Simulation summary

- In$_{2}$Br$_{5}$Cl in P1: rVV10 electron effective mass 0.32 electron masses